{"compound": "Sb2STe2", "system": "2D sheet, -0.75% biaxial strain in its plane", "method": "r2SCAN+D3(BJ)", "remark": "doubtful", "VBM depth below vacuum [eV]": 4.87}